Calculated properties

## Li2TaNbO6 (R3)
PBE0 results
remark: doubtful: it includes the strain energy of another functional's geometry
mixing energy relative to LiTaO3 and LiNbO3 in the R3c structure: 2.214 meV per atom